Computed values

MoTe₂(001) (P2₁/m) contact to YSF(0001) (P6₃/mmc) by r2SCAN+rVV10 with HSE06 band edges (remark: this method failed a lab check: a barrier's change between two metals on one substrate) -> Schottky barrier to the conduction band 1.33 eV, Schottky barrier to the valence band 2.20 eV
YSi₂(10-10) (P6/mmm) contact to BaO(100) (Fm-3m) by r2SCAN+rVV10 with HSE06 band edges (remark: this method failed a lab check: a barrier's change between two metals on one substrate) -> Schottky barrier to the conduction band 0.0235 eV, Schottky barrier to the valence band 3.20 eV
Al(110) (Fm-3m) contact to Si₃N₄(10-10) (P6₃/m), fit 3 by r2SCAN+rVV10 with HSE06 band edges (remark: this method failed a lab check: a barrier's change between two metals on one substrate) -> Schottky barrier to the conduction band 2.65 eV, Schottky barrier to the valence band 3.14 eV
Au(111) (Fm-3m) contact to Ag₂BaGeS₄(100) (I-42m), fit 2 by r2SCAN+rVV10 with HSE06 band edges (remark: this method failed a lab check: a barrier's change between two metals on one substrate) -> Schottky barrier to the conduction band 1.29 eV, Schottky barrier to the valence band 0.338 eV